{"compound": "initially bare Si(111), with adatoms and rest atoms (2×2), after adsorbing 7.8 Cl per nm²", "system": "1.53 nm² cell", "method": "r2SCAN+rVV10", "remark": "a rebuilt layer, which a real surface needn't reach", "Bader charge state (average net charge) of newly added Cl attached to 1 Si [e]": -0.76, "⟨d(Cl–Si)⟩ for added Cl bonded to 1 Si [Å]": 2.061}
{"compound": "SiO2(101) (α-cristobalite, 4.9 single silanols/nm²)", "system": "reaction La-O-H* + TiCl4 → La-O-TiCl3* + HCl (next cycle's ligand exchange; following O-H* + LaCp3 → O-La(C5H5)2* + CpH and then O-La(C5H5)2* + H2O → O-La(C5H5)(OH)* + CpH and then O-La(C5H5)(OH)* + H2O → O-La(OH)2* + CpH; the grafted La is bonded to two O and two OH of the surface), 1.63 nm² cell", "method": "HSE06-D3(BJ)//r2SCAN+rVV10", "remark": "not checked against measurements; the starting surface has a lower form", "reactant adsorption energy (negative if bound) [eV]": -2.00, "E_rxn (non-interacting reactants to non-interacting products) [eV]": -1.17, "E_rxn at the preferred site among those considered (non-interacting reactants to non-interacting products) [eV]": -1.25, "energy change on going from infinitely separated reactants to surface-bound products, before any desorb [eV]": -1.47, "desorption energy of the gaseous byproduct [eV]": 0.31}
{"compound": "hafnium orthosilicate", "space_group": "I4_1/amd", "system": "point defect Co_{Hf}, charge +1, spin 3, about C1 symmetry, nucleus: O with 1 Si at 1.62 Å, 1 Co at 2.03 Å and 1 Hf at 2.11 Å, 2.03 Å from the atom with the most spin", "method": "r2SCAN on HSE06 geometries", "remark": "a lower, rearranged state exists; the ground state is unsure", "e²qQ/h for ¹⁷O [MHz]": 3.56, "∫(ρ↑ − ρ↓) dV over the atom's Voronoi cell [electrons]": 0.169}
{"compound": "HBr adsorbed on bare amorphous Al2O3", "system": "coverage 0.90 per nm², intact", "method": "HSE06-D3//r2SCAN+rVV10", "remark": "not checked against measurements; one small patch, and a learned potential made the glass; at best metastable, as a reacted form is lower in r2SCAN+rVV10", "E_ads (negative for stable adsorption) [eV]": -0.63}
{"compound": "CH3 adsorbed on Rh(111) precovered with 1.3 hfac per nm²", "system": "1.57 nm² cell, hfac: hexafluoroacetylacetonate", "method": "rev-vdW-DF2", "remark": "this method missed its lab check on clean surfaces; the clean surface's cell may differ in width", "change in adsorbate binding energy from the clean surface (positive = weakened, negative = strengthened) [eV]": -0.12}
{"compound": "reaction Ru(EtCp)2* + O* → Ru(cyclo[C(CH2CH3)CCHCHCH])(EtCp)* + OH* on Ru(10-15) precovered with 5.9 O per nm²", "system": "1.69 nm² cell", "method": "optB88-vdW//rev-vdW-DF2", "remark": "the same calculation in rev-vdW-DF2 missed its lab check on clean surfaces' barriers; the search may have missed a lower arrangement of the layer; the clean surface's cell may differ in width", "coverage-induced shift of the transition-state energy from its clean-surface value, both relative to the gas phase [eV]": 1.72}
{"compound": "single Pt adatom supported on a WS2 monolayer sheet", "method": "r2SCAN+rVV10", "shortest distance to an S atom at the transition state of the lowest-barrier hop [Å]": 2.12, "height above the topmost atom of the clean surface at the saddle point of the lowest-barrier hop [Å]": 1.76, "Bader charge in the transition state (TS) of the easiest hop [e]": -0.02, "size of the adatom's Hirshfeld spin moment at the activated state of the easiest hop [Bohr magnetons]": 0.00}
{"compound": "reaction Cu(P(CH3)3)(Cp)* → Cu(P(CH3)3)* + (Cp)* on Al-terminated θ-CuAl2(001) precovered with 6.0 C2H5 per nm²", "system": "1.83 nm² cell", "method": "harmonic transition-state theory on rev-vdW-DF2", "remark": "this method missed its lab check on clean surfaces' barriers; the saddle has no imaginary mode on a rigid slab; the surface itself rearranges; the layer rearranges into a higher form than its reference, and a lower one may exist; the search may have missed a lower arrangement of the layer; getting through the layer probably has a higher barrier; may be too fast, as any rise to the separated fragments isn't counted", "log₁₀ of the reaction probability per gas-surface collision at 300 °C, without blocking by the layer": -21.7}
{"compound": "RuTi", "space_group": "Pm-3m", "system": "vacancy-mediated migration of Si, on Ti's site, paired with a vacancy of Ti", "method": "optB86b-vdW on r2SCAN geometries", "remark": "not checked against measurements; an upper bound; activation energies built on it missed their lab check", "migration barrier in all three dimensions [eV]": 2.64, "peak energy of the highest impurity–vacancy exchange step, measured from the most strongly bound impurity–vacancy pair [eV]": 1.76}
{"compound": "rutile titania", "space_group": "P4_2/mnm", "system": "point defect Au_{Ti}, net spin 0 μB at charge +1 and 1 μB at charge 0", "method": "HISS", "remark": "one charge is never the lowest (negative U); depends on the cell's size; a lower state was found; such barriers missed their lab check, and real ones can be far lower", "Marcus-theory energy barrier to electron capture, initial charge +1 [eV]": 0.12}
{"compound": "elementary step *HI → *H + *I on the Si-terminated (110) surface of Mo5Si3", "method": "harmonic transition-state theory on optB88-vdW//rev-vdW-DF2", "remark": "the same calculation in rev-vdW-DF2 missed its lab check on barriers", "log10(k1/s⁻¹), forward step, T = 200 °C": 12.3, "log10(k1/s⁻¹), forward step, T = 300 °C": 12.4, "log10(k1/s⁻¹), forward step, T = 400 °C": 12.5, "log10 of the reverse rate constant in s⁻¹ at 300 °C, per site at unit coverages": -5.0, "log₁₀ of the surface reaction probability per collision from the gas phase at 300 °C": 0.0}
{"compound": "amorphous In-Zn-O with In:Zn = 1:5", "system": "O atom (neighbours Zn at 1.95 Å (which has 4 O), Zn at 1.96 Å (5 O), Zn at 1.99 Å (4 O), In at 2.15 Å (4 O); 3.33 Å from the defect) at an O vacancy holding one H (charge 0; as H on metal; the missing O was bonded to 2 In and 1 Zn; nearest metals Zn at 2.0 Å, In at 2.1 Å, In at 2.6 Å, Zn at 2.8 Å and Zn at 3.0 Å)", "method": "r²SCAN", "remark": "a learned potential made the glass; it may ionize in a larger cell; this form is never the stable one in HSE06", "s-orbital spin population in the atom's PAW sphere [electrons]": 0.003, "spin-up minus spin-down p occupancy of the atom's PAW sphere [electrons]": 0.035}
{"compound": "Br-precovered (8.8 atoms/nm²), Si-terminated C54-TiSi2(111) with adsorbed SiH3CH3", "system": "1.36 nm² cell", "method": "rev-vdW-DF2", "remark": "this method missed its lab check on clean surfaces; the surface itself rearranges; an adsorbed state may be short-lived; the layer has a lower arrangement that the search missed; the search may have missed a lower arrangement of the layer; may include a further rebuilding of the surface; the layer is metastable", "adsorption energy (negative values indicate binding) [eV]": -0.27}
{"compound": "bare (10-10)-oriented β-Si3N4 surface", "system": "C atom (bonded to O, and to 2 N of the surface) of intact adsorbed CO, coverage 0.76 per nm²", "method": "r2SCAN on r2SCAN+rVV10 geometries", "remark": "a bond of the surface opens", "initial-state Bader charge of C (no core hole) [e]": 1.77}
{"compound": "anatase TiO2 with 1 B for Ti and 1 interstitial H in 16 formula units", "system": "lowest arrangement found, stress-free, space group P1, the ideal anatase cell's axes a ≤ b", "method": "GGA-PBEsol", "remark": "not checked against measurements; includes local shifts around the defects", "mean polar off-centring of titanium along the a axis [Å]": 0.007, "site-averaged Ti polar displacement δb [Å]": 0.010, "avg. Ti polar shift ∥ c [Å]": 0.006, "P_ionic from formal oxidation states [μC/cm²]": 12.9}
{"compound": "interstitial H in a non-crystalline In-Ga-Zn mixed oxide (In:Ga:Zn = 5:1:6 by moles of metal)", "system": "charge +1, as a hydroxyl whose O is bonded to In at 2.23 Å, In at 2.30 Å, In at 2.48 Å, with the next O 2.02 Å from H", "method": "r²SCAN", "remark": "a learned potential made the glass; this method's wavenumbers just missed their lab check", "ω(O-H), harmonic stretch [cm⁻¹]": 3585, "length of the O–H bond [Å]": 0.974, "Bader charge on H [e]": 0.58}
{"compound": "clean Ge(100)-p(2×2) with buckled dimers", "system": "band of the rock of CH3 bonded to N (mixed with the rock of CH3 bonded to C; the lower in wavenumber of 2 such; 4 modes per cell) at the reacting site after the step Hf(NEtMe)4 → Hf(NEtMe)3* + NEtMe*, 1.3 nm² cell", "method": "r2SCAN+rVV10", "remark": "the product may have lower forms", "intensity-weighted ⟨ν̃_harm⟩ [cm⁻¹]": 1121, "harmonic frequency with H replaced by D [cm⁻¹]": 876}
{"compound": "single Zr atom adsorbed at the B step edge (triangular microfacet) of Pd(111)", "method": "r2SCAN+rVV10", "remark": "this method missed its lab check on barriers; the adatom is metastable, as it's lower once it enters or rearranges the surface; the program warned about an electronic state; the slab's magnetism may be an artefact", "migration barrier on the upper terrace, by hopping [eV]": 0.091, "descent saddle-point energy for the hop mechanism, relative to the upper-edge adsorption site [eV]": 1.237, "ESB for a descending hop (descent transition state relative to terrace transition state) [eV]": 1.254, "push-out barrier for step descent, from the upper edge [eV]": 0.015, "Ehrlich–Schwoebel barrier for exchange (step-descent saddle energy minus terrace saddle energy) [eV]": 0.032}
{"compound": "hafnium monocarbide", "space_group": "Fm-3m", "system": "in shear on (001) along [110], other stresses relaxed", "method": "r²SCAN", "stiffness of the softest long-wavelength acoustic mode at a shear strain of 24.5% [GPa]": 11.6}
{"compound": "amorphous In-Ga-Zn oxide (In:Ga:Zn = 1:3:6)", "system": "O atom (bonded to 2 Ga and 1 Zn; 1.87 Å from the defect) at an O vacancy holding two H (charge +2; as one H on metal and a hydroxyl; the missing O was bonded to 1 Ga and 3 Zn; nearest metals Ga at 1.6 Å, Zn at 2.1 Å, Zn at 2.1 Å, Zn at 2.6 Å and In at 3.4 Å)", "method": "r²SCAN", "remark": "such values missed their lab check; a learned potential made the glass", "C_Q (e²qQ/h) of ¹⁷O [MHz]": 3.69, "asymmetry parameter of the nuclear quadrupole interaction": 0.48}
{"compound": "amorphous In-Zn-O with In:Zn = 1:2", "system": "Zn atom (neighbours O at 1.92, 1.93 and 1.95 Å; H at 1.68 Å; nearest metal In at 2.99 Å; 1.68 Å from the defect) at an O vacancy holding two H (charge 0; as two H on metals; the missing O was bonded to 2 In and 1 Zn; nearest metals Zn at 1.8 Å, In at 1.9 Å, In at 2.4 Å, In at 3.1 Å and Zn at 3.6 Å)", "method": "r2SCAN ΔSCF", "remark": "not checked against measurements; a learned potential made the glass", "Zn 2p core-level binding energy shift relative to the Zn average in the defect-free film [eV]": 0.36}
{"compound": "slab of Pca2_1 HfO2(001) in contact on both sides with the Si face of short-circuited NiSi2(001) electrodes", "system": "8 cation planes thick, fluorite-type NiSi2 strained to fit the film, abrupt single-domain model, polarization counted from cubic fluorite", "method": "PBEsol on r2SCAN+rVV10 geometries", "remark": "not checked against measurements; the electrode is strained by up to 6.7%; an electrode reconstructed", "electric field in the film perpendicular to the interfaces (positive in the polarisation direction) [MV/cm]": -0.5}
{"compound": "tetragonal strontium titanium oxide", "system": "point defect Cd_{Ti}, charge -1, spin 1/2, about C1 symmetry, nucleus: Cd with 6 O at 2.14 to 2.22 Å, part of the defect, 4.38 Å from the atom with the most spin", "method": "HSE", "remark": "this charge is never the stable one; some of the distortion may be the host's own", "∫(ρ↑ − ρ↓) dV over the atom's Voronoi cell [electrons]": 0.027, "s-orbital spin population in the atom's PAW sphere [electrons]": -0.002, "site-projected net spin of p character (PAW sphere) [electrons]": 0.003, "integrated d spin density inside the atomic PAW sphere [electrons]": 0.027, "f-projected spin magnetization within the atom's PAW sphere [electrons]": 0.001}
{"compound": "clean Ge(001)-2×1", "system": "reaction SiH4(g) → SiH3* + H* (dissociative adsorption; SiH3 goes to the Ge atom and H to the B atom) at the two atoms of one dimer (bare Ge and bare B), 2.56 nm² cell", "method": "r2SCAN+rVV10", "length of the newly formed Si-Ge bond in the product [Å]": 2.38, "length of the newly formed H-B bond in the product [Å]": 1.20}